First-principles data

r²SCAN on HSE06 geometries gives fluorine on the arsenic site (FAs) in zinc blende gallium(III) arsenide (F-43m, no. 216) (charge +1, spin 1/2, about Cs symmetry, nucleus: As with 4 Ga at 2.44 to 2.46 Å, 2.45 Å from the atom with the most spin, mean of 2 alike) (remark: this charge is never the stable one; the isotropic part lacks core polarization; in a test radical the isotropic part was over 25% off the all-electron value) a ⁷⁵As isotropic hyperfine coupling constant a_iso of 77.4 MHz and an axial hyperfine interaction parameter b for ⁷⁵As (where A∥ = a + 2b) of 18.0 MHz.